Simulation summary

Formula & Space group & Theory & Volume-normalised absorption cross-section of a small spherical particle in water over 400–700 nm [μm²/μm³] & Volume-normalised absorption cross-section of a small spherical particle in water over 700–1350 nm [μm²/μm³] \\
\hline
YPtSn & Pnma & r2SCAN meta-GGA & 16 & 7.9 \\
La2RuAl & P63cm & r2SCAN meta-GGA & 12 & 5.0 \\
CaRu2GaC & Cmcm & r2SCAN meta-GGA & 19 & 5.4 \\
Mg$_{6}$Ni$_{2}$Rh & Immm & r2SCAN meta-GGA & 18 & 4.9 \\
Ca$_{3}$Au & P2$_{1}$/m & r2SCAN meta-GGA & 61 & 6.3 \\
YPd$_{7}$Si$_{2}$ & I4/mmm & r2SCAN meta-GGA & 14 & 6.5 \\
PtCuAu$_{6}$ & P4/mmm & r2SCAN meta-GGA & 24 & 3.8 \\
Sc$_{2}$NbN$_{3}$ & Pnma & r2SCAN meta-GGA & 38 & 4.4 \\
La5YMg2 & I4/mmm & r2SCAN meta-GGA & 17 & 4.2 \\
AgBi$_{2}$F$_{11}$ & Ibam & r2SCAN meta-GGA & 22 & 9.1 \\
CaYNi$_{4}$P$_{4}$ & P4/mmm & r2SCAN meta-GGA & 18 & 7.8 \\
Sc$_{2}$Mg$_{3}$Al$_{3}$ & P-6m2 & r2SCAN meta-GGA & 16 & 4.1 \\
La$_{3}$Mg$_{7}$Sn$_{4}$ & C2/m & r2SCAN meta-GGA & 14 & 4.7 \\
PtInTe & Pca2$_{1}$ & r2SCAN meta-GGA & 12 & 7.1 \\
Sc$_{3}$TiIn$_{4}$ & P4/mmm & r2SCAN meta-GGA & 15 & 6.8 \\
Hf$_{6}$In$_{5}$Sb & Cmmm & r2SCAN meta-GGA & 14 & 5.8 \\
GdPdAl & P-62m & r2SCAN meta-GGA & 19 & 6.4 \\
LaMnCoC$_{2}$ & I-4m2 & r2SCAN meta-GGA & 18 & 5.7 \\
Hf$_{6}$PtAs$_{2}$ & P-62m & r2SCAN meta-GGA & 14 & 4.1 \\
Li2MgSbS4 & Imma & r2SCAN meta-GGA & 5.0 & 2.4 \\
TiIr$_{5}$ & Cmmm & r2SCAN meta-GGA & 7.3 & 2.9 \\
Ti$_{4}$MoBi & C2/m & r2SCAN meta-GGA & 11 & 3.8 \\
V$_{2}$W$_{5}$Mo & Pbam & r2SCAN meta-GGA & 11 & 4.1 \\
Ni$_{5}$Zn$_{4}$ & I4/mmm & r2SCAN meta-GGA & 20 & 3.3 \\
ZrPdAgIn & F-43m & r2SCAN meta-GGA & 14 & 5.8 \\
Y$_{2}$PdAgGa$_{4}$ & Amm2 & r2SCAN meta-GGA & 15 & 4.8 \\
Ni$_{3}$Te$_{2}$ & Ibam & r2SCAN meta-GGA & 21 & 5.1 \\
SrPd$_{3}$Rh$_{4}$O$_{12}$ & Im-3 & r2SCAN meta-GGA & 12 & 6.9 \\
Ti$_{4}$WIr & P-3m1 & r2SCAN meta-GGA & 12 & 3.8 \\
HfRuPtAl & I-4m2 & r2SCAN meta-GGA & 13 & 3.1 \\
Ca$_{4}$RhAu & C2/c & r2SCAN meta-GGA & 35 & 6.5 \\
AuZn$_{2}$ & Cmcm & r2SCAN meta-GGA & 13 & 2.8 \\